Formula  System  Theory  Remark  ΔH_298K for the reaction [eV]
reaction Pt(acac)2(g) + 3/4 Zn(C2H5)2(g) → Pt(s) + 3/4 Zn(g) + 7/4 Hacac(g) + 15/8 C2H4(g) + 1/2 CO(g)  Hacac: acetylacetone (enol), acac: acetylacetonate  ωB97M(2) with measured sublimation enthalpies  the same calculation in ωB97M-V missed its lab check  0.67
the reaction 3 WOF4(g) + 3/4 (CH3)3CNH2(g) → W(s) + 2 WF6(g) + 3 CO(g) + 33/8 H2(g) + 3/8 N2(g)  -  CCSD(T) with measured sublimation enthalpies  -  5.92